crystal  case  functional  remark  Fe 2p3/2 photoelectron peak position on a vacuum-referenced binding-energy scale calibrated with one experimental line [eV]
gaseous bis(cyclopentadienyl)iron (FeCp2)  Fe atom (bonded to 10 C), isolated molecule  HSE06 ΔSCF on r2SCAN+rVV10 geometries  its calibration, in a metal, may not carry over; less sure for a transition metal in a compound  713.65